Calculated properties

Crystal & Symmetry & Method & ΔE$_f$ [eV/atom] \\
\hline
GeSb & P4/mmm & DFT-PBE & 0.23 \\